Simulation summary

the Cu4Pd5V(110) surface (P4/mmm) (8.5 Å film) was studied in r²SCAN, where its surface energy per unit area equals 1.60 J/m2.

Within r²SCAN, the MoSi2-type Al2Os(101) surface (8.9 Å film) is found to have a surface energy per unit area of 2.68 J/m2.

Within PET-OMat-S (machine-learned potential), the CoCuPt(100) surface (I4mm) (10.6 Å film) is found to have a surface energy per unit area of 1.92 J/m2.

the AlAu(0001) surface (P63/mcm) (7.1 Å film) was studied in vdW-DF2 (remark: doubtful: it includes the strain energy of another functional's geometry), where its surface energy per unit area equals 0.53 J/m2.

Within PET-OMat-S (machine-learned potential), the (100) surface of EuCuOSe (P4/nmm) (3.9 Å film) is found to have a surface energy per unit area of 0.45 J/m2.

Within WC, the CdPb2SeTe2(110) surface (C2/m) (12.5 Å film) (remark: doubtful: it includes the strain energy of another functional's geometry) is found to have a surface energy per unit area of 0.32 J/m2.

The (010) surface of Sc2InN3 (C2/c) (9.6 Å film) was studied in r²SCAN, where its surface energy per unit area equals 2.25 J/m2.

the AlN6Sc4Y(100) surface (C2/m) (4.7 Å film) was studied in r²SCAN+D3(BJ) (remark: doubtful: the cell's symmetry or starting geometry may have kept it from a lower structure), where its surface energy per unit area equals 3.55 J/m2.

Within HSE03, the C3Si5(11-20) surface (P3m1) (6.3 Å film) (remark: doubtful: it includes the strain energy of another functional's geometry) is found to have a surface energy per unit area of 1.53 J/m2.

Within HSE06, the BiO8SbY2(010) surface (Cmmm) (7.2 Å film) is found to have a surface energy per unit area of 0.56 J/m2.

Within r²SCAN+rVV10, the AgNiZn4(100) surface (C2/m) (12.9 Å film) is found to have a surface energy per unit area of 1.27 J/m2.

the Ir3Ru(111) surface (Pm-3m) (6.6 Å film) was studied in TM (remark: doubtful: it includes the strain energy of another functional's geometry), where its surface energy per unit area equals 2.99 J/m2.